Ca2Au2Cu [Immm, #71] by AM05 (remark: doubtful: it relaxed to a cell whose proportions differ from the given one's by over 8%) => softest optical mode frequency at q = 0 (negative if unstable) 65.78 cm⁻¹
Ba4PtP [C2/c, #15] by PBEsol => softest optical mode frequency at q = 0 (negative if unstable) 29.97 cm⁻¹
Ti3MoCo2 [P4/mmm] by MACE-MPA-0 (machine-learned potential) => softest optical mode frequency at q = 0 (negative if unstable) 83.78 cm⁻¹
MgMn2Rh3 [P4/mmm] by PBEsol => softest optical mode frequency at q = 0 (negative if unstable) 108.6 cm⁻¹
La3Au4Sn2 [C2/m, #12] by PBEsol => softest optical mode frequency at q = 0 (negative if unstable) 29.82 cm⁻¹
Hf5NbFe4 [P4/mmm] by PET-OMat-S (machine-learned potential) => softest optical mode frequency at q = 0 (negative if unstable) 43.42 cm⁻¹
Ca3Pd2Au [Cmmm, #65] by PET-OMat-S (machine-learned potential) => softest optical mode frequency at q = 0 (negative if unstable) 26.24 cm⁻¹
Zr4AlAs [P4/mcc, #124] by PET-OMAD-S (machine-learned potential) => softest optical mode frequency at q = 0 (negative if unstable) 92.55 cm⁻¹
Ag6ZnSn2 [Immm, #71] by PBEsol => softest optical mode frequency at q = 0 (negative if unstable) 30.17 cm⁻¹
Au3Ag3Al2 [P-62m, #189] by PBEsol => softest optical mode frequency at q = 0 (negative if unstable) 52.22 cm⁻¹
La3Ag4Sn2Ge2 [C2/m, #12] by PBEsol (remark: doubtful: it relaxed to a cell whose proportions differ from the given one's by over 8%) => softest optical mode frequency at q = 0 (negative if unstable) 32.29 cm⁻¹
Sr5O4 [I4/m] by SevenNet-0 (machine-learned potential) => softest optical mode frequency at q = 0 (negative if unstable) 94.27 cm⁻¹
Ba2Ag3Se2S2 [I4/mmm, #139] by SevenNet-l3i5 (machine-learned potential) => softest optical mode frequency at q = 0 (negative if unstable) -39.93 cm⁻¹
Hf3S4Se2 [P31m, #157] by rVV10 => softest optical mode frequency at q = 0 (negative if unstable) 51.89 cm⁻¹
Nb4VGe3 [I4/mcm, #140] by PET-MAD-S 1.6 (machine-learned potential) => softest optical mode frequency at q = 0 (negative if unstable) 103.8 cm⁻¹
Sr3NiAu [C2/m, #12] by PET-OMat-S (machine-learned potential) => softest optical mode frequency at q = 0 (negative if unstable) 25.32 cm⁻¹